| Formula | Case | Theory | Remark | Effective mode energy in charge state +2, one-dimensional +2/+1 configuration coordinate [meV] | Franck–Condon shift dFC in charge state +1, from the geometry of charge state +2 [eV] | Huang-Rhys parameter for charge state +1, from the relaxed geometry of charge state +2 | Effective mode energy in charge state +1, one-dimensional +2/+1 configuration coordinate [meV] | Luminescence band width at 0 K for capture of an electron by the defect with charge +2 [eV] |
|---|---|---|---|---|---|---|---|---|
| baddeleyite-type hafnium oxide | defect pair of the O vacancy and a substitutional In impurity at the Hf site, on the O site with 3 Hf neighbours at a mean 2.08 Å, net spin 1 μB at charge +2 and 0 μB at charge +1 | HSE06 | such values missed their lab check | 27 | 1.36 | 39 | 30 | 0.57 |